First-principles data

r²SCAN shifted to the HSE06 gap run on La4Ti3O12 (space group P-1) finished: photon energy hν at the 1 per micron onset of direct absorption = 4.04 eV, calculated excess of the optical onset over the energy gap = 0.60 eV, photon energy hν at the 10 per micron onset of direct absorption = 4.34 eV, α_direct at λ = 589 nm = 0.00 per μm, η_max of an ideal 0.5 μm thick solar cell (direct transitions only) = 0.2 %
r²SCAN+U shifted to the HSE06 gap run on sodium manganese phosphate (space group Cmcm) finished: photon energy hν at the 1 per micron onset of direct absorption = 6.03 eV, calculated excess of the optical onset over the energy gap = 0.96 eV, photon energy hν at the 10 per micron onset of direct absorption = 7.39 eV, α_direct at λ = 589 nm = 0.00 per μm, η_max of an ideal 0.5 μm thick solar cell (direct transitions only) = 0.0 %
r²SCAN+U shifted to the HSE06 gap run on BaCo2(PO4)2·H2O (space group C2) finished: photon energy hν at the 1 per micron onset of direct absorption = 5.00 eV, calculated excess of the optical onset over the energy gap = 0.01 eV, photon energy hν at the 10 per micron onset of direct absorption = 5.76 eV, α_direct at λ = 589 nm = 0.00 per μm, η_max of an ideal 0.5 μm thick solar cell (direct transitions only) = 0.0 %
r²SCAN+U shifted to the HSE06 gap run on ilmenite-type sodium manganese trichloride finished: photon energy hν at the 1 per micron onset of direct absorption = 5.79 eV, calculated excess of the optical onset over the energy gap = 0.42 eV, photon energy hν at the 10 per micron onset of direct absorption = 6.61 eV, α_direct at λ = 589 nm = 0.00 per μm, η_max of an ideal 0.5 μm thick solar cell (direct transitions only) = 0.0 %
r²SCAN shifted to the HSE06 gap run on CsK2PuF6 (space group R3) finished: photon energy hν at the 1 per micron onset of direct absorption = 5.67 eV, calculated excess of the optical onset over the energy gap = 2.14 eV, photon energy hν at the 10 per micron onset of direct absorption = 6.40 eV, α_direct at λ = 589 nm = 0.00 per μm, η_max of an ideal 0.5 μm thick solar cell (direct transitions only) = 0.1 %
r²SCAN shifted to the HSE06 gap + SOC run on K2UO3S (space group Immm) finished: photon energy hν at the 1 per micron onset of direct absorption = 2.82 eV, calculated excess of the optical onset over the energy gap = 0.24 eV, photon energy hν at the 10 per micron onset of direct absorption = 2.99 eV, α_direct at λ = 589 nm = 0.00 per μm, η_max of an ideal 0.5 μm thick solar cell (direct transitions only) = 6.0 %
r²SCAN+U shifted to the HSE06 gap run on Fr3WF8 (space group I-42m) finished: photon energy hν at the 1 per micron onset of direct absorption = 6.55 eV, calculated excess of the optical onset over the energy gap = 3.22 eV, photon energy hν at the 10 per micron onset of direct absorption = 7.16 eV, α_direct at λ = 589 nm = 0.00 per μm, η_max of an ideal 0.5 μm thick solar cell (direct transitions only) = 0.0 %
r²SCAN+rVV10 shifted to the HSE06 gap run on C16H18Br2N2NiO2S4 (space group P-1) finished: photon energy hν at the 1 per micron onset of direct absorption = 3.67 eV, calculated excess of the optical onset over the energy gap = 0.73 eV, photon energy hν at the 10 per micron onset of direct absorption = 4.31 eV, α_direct at λ = 589 nm = 0.00 per μm, η_max of an ideal 0.5 μm thick solar cell (direct transitions only) = 1.2 %
r²SCAN+rVV10 shifted to the HSE06 gap run on C18H16O5 (space group P-1) finished: photon energy hν at the 1 per micron onset of direct absorption = 3.83 eV, calculated excess of the optical onset over the energy gap = 0.02 eV, photon energy hν at the 10 per micron onset of direct absorption = 3.95 eV, α_direct at λ = 589 nm = 0.00 per μm, η_max of an ideal 0.5 μm thick solar cell (direct transitions only) = 0.2 %
r²SCAN shifted to the HSE06 gap run on titanite-type CaAlSiO4F finished: photon energy hν at the 1 per micron onset of direct absorption = 8.08 eV, calculated excess of the optical onset over the energy gap = 0.81 eV, photon energy hν at the 10 per micron onset of direct absorption = 8.67 eV, α_direct at λ = 589 nm = 0.00 per μm, η_max of an ideal 0.5 μm thick solar cell (direct transitions only) = 0.0 %
r²SCAN+U+rVV10 shifted to the HSE06 gap run on MnGe5Cl12 (space group C2/m) finished: photon energy hν at the 1 per micron onset of direct absorption = 3.93 eV, calculated excess of the optical onset over the energy gap = 0.44 eV, photon energy hν at the 10 per micron onset of direct absorption = 4.37 eV, α_direct at λ = 589 nm = 0.00 per μm, η_max of an ideal 0.5 μm thick solar cell (direct transitions only) = 0.3 %
r²SCAN shifted to the HSE06 gap run on Na2CuMgF6 (space group P21/c) finished: photon energy hν at the 1 per micron onset of direct absorption = 4.56 eV, calculated excess of the optical onset over the energy gap = 0.16 eV, photon energy hν at the 10 per micron onset of direct absorption = 7.48 eV, α_direct at λ = 589 nm = 0.00 per μm, η_max of an ideal 0.5 μm thick solar cell (direct transitions only) = 0.0 %
r²SCAN+rVV10 shifted to the HSE06 gap run on Ra2IBrF2 (space group P4mm) finished: photon energy hν at the 1 per micron onset of direct absorption = 5.81 eV, calculated excess of the optical onset over the energy gap = 0.17 eV, photon energy hν at the 10 per micron onset of direct absorption = 6.47 eV, α_direct at λ = 589 nm = 0.00 per μm, η_max of an ideal 0.5 μm thick solar cell (direct transitions only) = 0.0 %
r²SCAN shifted to the HSE06 gap run on barium orthosilicate (space group P21/m) finished: photon energy hν at the 1 per micron onset of direct absorption = 6.53 eV, calculated excess of the optical onset over the energy gap = 0.41 eV, photon energy hν at the 10 per micron onset of direct absorption = 6.91 eV, α_direct at λ = 589 nm = 0.00 per μm, η_max of an ideal 0.5 μm thick solar cell (direct transitions only) = 0.0 %
r²SCAN+U shifted to the HSE06 gap run on BaCrF5 (space group C2/c) finished: photon energy hν at the 1 per micron onset of direct absorption = 6.86 eV, calculated excess of the optical onset over the energy gap = 1.87 eV, photon energy hν at the 10 per micron onset of direct absorption = 8.58 eV, α_direct at λ = 589 nm = 0.00 per μm, η_max of an ideal 0.5 μm thick solar cell (direct transitions only) = 0.0 %
r²SCAN shifted to the HSE06 gap run on RbK2LaF6 (space group R3) finished: photon energy hν at the 1 per micron onset of direct absorption = 8.34 eV, calculated excess of the optical onset over the energy gap = 0.20 eV, photon energy hν at the 10 per micron onset of direct absorption = 9.08 eV, α_direct at λ = 589 nm = 0.00 per μm, η_max of an ideal 0.5 μm thick solar cell (direct transitions only) = 0.0 %
r²SCAN+U+rVV10 shifted to the HSE06 gap run on serpentine Ni3Ge2O5(OH)4 (space group P31m) finished: photon energy hν at the 1 per micron onset of direct absorption = 4.40 eV, calculated excess of the optical onset over the energy gap = 1.25 eV, photon energy hν at the 10 per micron onset of direct absorption = 5.87 eV, α_direct at λ = 589 nm = 0.00 per μm, η_max of an ideal 0.5 μm thick solar cell (direct transitions only) = 0.7 %
r²SCAN+U shifted to the HSE06 gap run on SrV3O7 (space group Pnma) finished: photon energy hν at the 1 per micron onset of direct absorption = 3.87 eV, calculated excess of the optical onset over the energy gap = 0.12 eV, photon energy hν at the 10 per micron onset of direct absorption = 6.43 eV, α_direct at λ = 589 nm = 0.00 per μm, η_max of an ideal 0.5 μm thick solar cell (direct transitions only) = 0.1 %
r²SCAN+rVV10 shifted to the HSE06 gap run on SnF4 (space group I4/mmm) finished: photon energy hν at the 1 per micron onset of direct absorption = 5.88 eV, calculated excess of the optical onset over the energy gap = 0.21 eV, photon energy hν at the 10 per micron onset of direct absorption = 7.00 eV, α_direct at λ = 589 nm = 0.00 per μm, η_max of an ideal 0.5 μm thick solar cell (direct transitions only) = 0.0 %
r²SCAN shifted to the HSE06 gap run on Sc2(CN2)3 (space group R-3c) finished: photon energy hν at the 1 per micron onset of direct absorption = 4.71 eV, calculated excess of the optical onset over the energy gap = 0.04 eV, photon energy hν at the 10 per micron onset of direct absorption = 4.71 eV, α_direct at λ = 589 nm = 0.00 per μm, η_max of an ideal 0.5 μm thick solar cell (direct transitions only) = 0.0 %
r²SCAN shifted to the HSE06 gap run on hexagonal monocalcium aluminate finished: photon energy hν at the 1 per micron onset of direct absorption = 6.56 eV, calculated excess of the optical onset over the energy gap = 0.56 eV, photon energy hν at the 10 per micron onset of direct absorption = 7.23 eV, α_direct at λ = 589 nm = 0.00 per μm, η_max of an ideal 0.5 μm thick solar cell (direct transitions only) = 0.0 %
r²SCAN+rVV10 shifted to the HSE06 gap run on C10H18O4S2 (space group P21/c) finished: photon energy hν at the 1 per micron onset of direct absorption = 5.94 eV, calculated excess of the optical onset over the energy gap = 0.03 eV, photon energy hν at the 10 per micron onset of direct absorption = 6.47 eV, α_direct at λ = 589 nm = 0.00 per μm, η_max of an ideal 0.5 μm thick solar cell (direct transitions only) = 0.0 %
r²SCAN shifted to the HSE06 gap run on Cs2CdZn2O4 (space group C2/m) finished: photon energy hν at the 1 per micron onset of direct absorption = 3.33 eV, calculated excess of the optical onset over the energy gap = 0.53 eV, photon energy hν at the 10 per micron onset of direct absorption = 4.17 eV, α_direct at λ = 589 nm = 0.00 per μm, η_max of an ideal 0.5 μm thick solar cell (direct transitions only) = 2.1 %
r²SCAN shifted to the HSE06 gap run on Sr2ErGaS5 (space group Cmc21) (remark: 4f levels left out) finished: photon energy hν at the 1 per micron onset of direct absorption = 3.01 eV, calculated excess of the optical onset over the energy gap = 0.12 eV, photon energy hν at the 10 per micron onset of direct absorption = 4.34 eV, α_direct at λ = 589 nm = 0.00 per μm, η_max of an ideal 0.5 μm thick solar cell (direct transitions only) = 4.4 %